First-principles data

| Formula | System | Functional | Remark | Result |
|---|---|---|---|---|
| ruthenium–rhenium neutral-atom pair in isolation | lowest electronic state found, relative to the separate atoms | scalar-relativistic ωB97M-V | not checked against measurements; lacks spin-orbit coupling, which matters here | interaction energy (1.1 Å apart) 135.9 eV; interaction energy (1.2 Å apart) 80.25 eV; interaction energy (1.3 Å apart) 46.28 eV; interaction energy (1.4 Å apart) 25.61 eV; interaction energy (1.5 Å apart) 13.23 eV; interaction energy (1.6 Å apart) 6.009 eV |
| technetium–iridium neutral-atom pair in isolation | lowest electronic state found, relative to the separate atoms | scalar-relativistic LDA | not checked against measurements; lacks spin-orbit coupling, which matters here | interaction energy (1.1 Å apart) 138.2 eV; interaction energy (1.2 Å apart) 81.11 eV; interaction energy (1.3 Å apart) 45.79 eV; interaction energy (1.4 Å apart) 24.11 eV; interaction energy (1.5 Å apart) 10.93 eV; interaction energy (1.6 Å apart) 3.052 eV |
| an isolated pair of neutral Lu and Pt atoms | lowest electronic state found, relative to the separate atoms | scalar-relativistic LDA | not checked against measurements; lacks spin-orbit coupling, which matters here | interaction energy (1.1 Å apart) 163.6 eV; interaction energy (1.2 Å apart) 98.57 eV; interaction energy (1.3 Å apart) 58.65 eV; interaction energy (1.4 Å apart) 33.70 eV; interaction energy (1.5 Å apart) 18.03 eV; interaction energy (1.6 Å apart) 8.155 eV |
| helium–cobalt neutral-atom pair in isolation | lowest electronic state found, relative to the separate atoms | scalar-relativistic PBE0 | not checked against measurements | interaction energy (0.6 Å apart) 67.38 eV; interaction energy (0.7 Å apart) 39.78 eV; interaction energy (0.8 Å apart) 23.70 eV; interaction energy (0.9 Å apart) 14.13 eV; interaction energy (1 Å apart) 8.489 eV; interaction energy (1.1 Å apart) 5.213 eV |
| molybdenum–rhenium neutral-atom pair in isolation | lowest electronic state found, relative to the separate atoms | scalar-relativistic PBE0 | not checked against measurements; lacks spin-orbit coupling, which matters here | interaction energy (1.8 Å apart) -0.697 eV; interaction energy (2 Å apart) -2.133 eV |
| an isolated pair of neutral Cd and Hf atoms | lowest electronic state found, relative to the separate atoms | scalar-relativistic Hartree-Fock | not checked against measurements; lacks spin-orbit coupling, which matters here | interaction energy (1.1 Å apart) 163.5 eV; interaction energy (1.2 Å apart) 107.5 eV; interaction energy (1.3 Å apart) 71.95 eV; interaction energy (1.4 Å apart) 48.88 eV; interaction energy (1.5 Å apart) 33.72 eV; interaction energy (1.6 Å apart) 23.63 eV |
| hydrogen–lead neutral-atom pair in isolation | lowest electronic state found, relative to the separate atoms | scalar-relativistic LDA | not checked against measurements; lacks spin-orbit coupling, which matters here | interaction energy (1 Å apart) 10.51 eV; interaction energy (1.1 Å apart) 5.549 eV; interaction energy (1.2 Å apart) 2.301 eV; interaction energy (1.3 Å apart) 0.180 eV; interaction energy (1.4 Å apart) -1.186 eV; interaction energy (1.5 Å apart) -2.042 eV |
| manganese–cadmium neutral-atom pair in isolation | lowest electronic state found, relative to the separate atoms | scalar-relativistic PBE0 | not checked against measurements | interaction energy (0.3 Å apart) 7746.6 eV; interaction energy (0.35 Å apart) 5210.9 eV; interaction energy (0.4 Å apart) 3632.7 eV; interaction energy (0.45 Å apart) 2616.2 eV; interaction energy (0.5 Å apart) 1933.4 eV; interaction energy (0.6 Å apart) 1041.3 eV |
| cobalt–bromine neutral-atom pair in isolation | lowest electronic state found, relative to the separate atoms | scalar-relativistic LDA | not checked against measurements | interaction energy (1.2 Å apart) 35.23 eV; interaction energy (1.3 Å apart) 20.32 eV; interaction energy (1.4 Å apart) 10.86 eV; interaction energy (1.5 Å apart) 4.814 eV; interaction energy (1.6 Å apart) 0.987 eV; interaction energy (1.8 Å apart) -2.801 eV |
| an isolated pair of neutral Y and La atoms | lowest electronic state found, relative to the separate atoms | scalar-relativistic PBE0 | not checked against measurements | interaction energy (0.8 Å apart) 622.0 eV; interaction energy (0.9 Å apart) 399.7 eV; interaction energy (1 Å apart) 266.0 eV; interaction energy (1.1 Å apart) 179.8 eV; interaction energy (1.2 Å apart) 121.4 eV; interaction energy (1.3 Å apart) 82.60 eV |
| germanium–lead neutral-atom pair in isolation | lowest electronic state found, relative to the separate atoms | scalar-relativistic r2SCAN | not checked against measurements; lacks spin-orbit coupling, which matters here | interaction energy (1.1 Å apart) 135.9 eV; interaction energy (1.2 Å apart) 85.55 eV; interaction energy (1.3 Å apart) 54.25 eV; interaction energy (1.4 Å apart) 34.41 eV; interaction energy (1.5 Å apart) 21.62 eV; interaction energy (1.6 Å apart) 13.27 eV |
| an isolated pair of neutral He and Mn atoms | lowest electronic state found, relative to the separate atoms | scalar-relativistic Hartree-Fock | not checked against measurements | interaction energy (0.6 Å apart) 77.27 eV; interaction energy (0.7 Å apart) 49.64 eV; interaction energy (0.8 Å apart) 32.98 eV; interaction energy (0.9 Å apart) 22.35 eV; interaction energy (1 Å apart) 15.20 eV; interaction energy (1.1 Å apart) 10.27 eV |
| vanadium–xenon neutral-atom pair in isolation | lowest electronic state found, relative to the separate atoms | scalar-relativistic MP2 | not checked against measurements | interaction energy (2.6 Å apart) 0.264 eV; interaction energy (2.8 Å apart) 0.075 eV; interaction energy (3 Å apart) 0.005 eV |
| potassium–chromium neutral-atom pair in isolation | lowest electronic state found, relative to the separate atoms | scalar-relativistic Hartree-Fock | not checked against measurements | interaction energy (0.2 Å apart) 8751.1 eV; interaction energy (0.25 Å apart) 5505.7 eV; interaction energy (0.3 Å apart) 3611.4 eV; interaction energy (0.35 Å apart) 2450.6 eV; interaction energy (0.4 Å apart) 1707.8 eV; interaction energy (0.45 Å apart) 1230.3 eV |
| germanium–thallium neutral-atom pair in isolation | lowest electronic state found, relative to the separate atoms | scalar-relativistic Hartree-Fock | not checked against measurements | interaction energy (0.8 Å apart) 567.2 eV; interaction energy (0.9 Å apart) 352.7 eV; interaction energy (1 Å apart) 221.4 eV |
| silicon–vanadium neutral-atom pair in isolation | lowest electronic state found, relative to the separate atoms | scalar-relativistic MP2 | not checked against measurements | interaction energy (0.45 Å apart) 937.5 eV; interaction energy (0.5 Å apart) 696.4 eV; interaction energy (0.6 Å apart) 414.8 eV; interaction energy (0.7 Å apart) 265.8 eV; interaction energy (0.8 Å apart) 172.7 eV; interaction energy (0.9 Å apart) 108.1 eV |
| antimony–lanthanum neutral-atom pair in isolation | lowest electronic state found, relative to the separate atoms | scalar-relativistic PBE0 | not checked against measurements | interaction energy (0.8 Å apart) 772.8 eV; interaction energy (0.9 Å apart) 492.4 eV; interaction energy (1 Å apart) 319.0 eV; interaction energy (1.1 Å apart) 212.6 eV; interaction energy (1.2 Å apart) 145.7 eV; interaction energy (1.3 Å apart) 101.5 eV |
| an isolated pair of neutral B and Co atoms | lowest electronic state found, relative to the separate atoms | scalar-relativistic ωB97M-V | not checked against measurements | interaction energy (0.1 Å apart) 9644.3 eV; interaction energy (0.125 Å apart) 6728.8 eV; interaction energy (0.15 Å apart) 4909.7 eV; interaction energy (0.2 Å apart) 2816.0 eV; interaction energy (0.25 Å apart) 1729.0 eV; interaction energy (0.3 Å apart) 1125.1 eV |
| chlorine–tin neutral-atom pair in isolation | lowest electronic state found, relative to the separate atoms | scalar-relativistic ωB97M-V | not checked against measurements | interaction energy (2 Å apart) -2.519 eV; interaction energy (2.2 Å apart) -3.749 eV |
| an isolated pair of neutral F and Pb atoms | lowest electronic state found, relative to the separate atoms | scalar-relativistic PBE0 | not checked against measurements; lacks spin-orbit coupling, which matters here | interaction energy (1.5 Å apart) 2.962 eV; interaction energy (1.6 Å apart) -0.513 eV; interaction energy (1.8 Å apart) -3.732 eV |
| palladium–xenon neutral-atom pair in isolation | lowest electronic state found, relative to the separate atoms | scalar-relativistic LDA | not checked against measurements | interaction energy (0.35 Å apart) 9155.9 eV; interaction energy (0.4 Å apart) 6350.8 eV; interaction energy (0.45 Å apart) 4600.4 eV; interaction energy (0.5 Å apart) 3414.5 eV; interaction energy (0.6 Å apart) 1933.4 eV; interaction energy (0.7 Å apart) 1119.2 eV |
| fluorine–chromium neutral-atom pair in isolation | lowest electronic state found, relative to the separate atoms | scalar-relativistic Hartree-Fock | not checked against measurements | interaction energy (0.4 Å apart) 919.7 eV; interaction energy (0.45 Å apart) 657.2 eV; interaction energy (0.5 Å apart) 467.8 eV; interaction energy (0.6 Å apart) 245.7 eV; interaction energy (0.7 Å apart) 137.6 eV; interaction energy (0.8 Å apart) 82.34 eV |
| lutetium–iridium neutral-atom pair in isolation | lowest electronic state found, relative to the separate atoms | scalar-relativistic ωB97M-V | not checked against measurements; lacks spin-orbit coupling, which matters here | interaction energy (1.1 Å apart) 159.4 eV; interaction energy (1.2 Å apart) 95.59 eV; interaction energy (1.3 Å apart) 56.69 eV; interaction energy (1.4 Å apart) 32.69 eV; interaction energy (1.5 Å apart) 17.84 eV; interaction energy (1.6 Å apart) 8.682 eV |
| rubidium–lead neutral-atom pair in isolation | lowest electronic state found, relative to the separate atoms | scalar-relativistic Hartree-Fock | not checked against measurements; lacks spin-orbit coupling, which matters here | interaction energy (1.1 Å apart) 187.5 eV; interaction energy (1.2 Å apart) 127.4 eV; interaction energy (1.3 Å apart) 88.35 eV; interaction energy (1.4 Å apart) 62.24 eV; interaction energy (1.5 Å apart) 44.35 eV; interaction energy (1.6 Å apart) 31.90 eV |